- orthorhombic Ca2Ag3Au3Ga4 in Imm2: HSE06 N(E) within ~0.4 eV of EF 0.278 states/eV per atom, largest normal-mode wavenumber at the simulation cell's Brillouin-zone center 225.6 cm-1, CaAg3Ga2–CaAu3Ga2 mixing energy (Cmmm endmembers as reference) -23.73 meV atom⁻¹
- rhombohedral InAl2BP4 in R3m: GFN1-xTB (tight binding) volume 20 A^3/atom
- Li4Hf2ZnIn5 in I4/mmm: HSE06 formation energy -0.3 eV per atom
- cubic HfCu2In in Fm-3m: r2SCAN N(E) within ~0.2 eV of EF 0.302 states/eV per atom, ⟨vF⟩ 7.796 10⁵ m/s, direction-averaged Drude plasma frequency 5.603 eV, direction-averaged resistivity scaling figure of merit (ρ0λ) 12.49 10⁻¹⁶ Ω m²